{"formula": "Zn3Pd9La", "sg": "C2/m, monoclinic", "xc": "r2SCAN", "unscreened plasma energy of free electrons [eV]": 3.84, "least unscreened plasma energy over polarisations [eV]": 3.42, "plasmonic quality −ε1/ε2 at 633 nm": 0.13, "sunlight absorbed by an opaque piece [%]": 40, "daylight through a 10 nm film [%]": 25, "width of hyperbolic range [eV]": 0.00}
{"formula": "Rh2LaGeN", "sg": "Cmcm, orthorhombic", "xc": "r2SCAN", "unscreened plasma energy of free electrons [eV]": 3.13, "least unscreened plasma energy over polarisations [eV]": 2.92, "lowest plasmon [eV]": 15.20, "plasmonic quality −ε1/ε2 at 633 nm": 0.08, "sunlight absorbed by an opaque piece [%]": 43, "daylight through a 10 nm film [%]": 30}